DFT results

[PBEsol] Sc2YN3 (space group I4/mmm): incompressibility = 191 GPa
[PET-OMAD-S (machine-learned potential)] cuprostibite (Cu2Sb): incompressibility = 98 GPa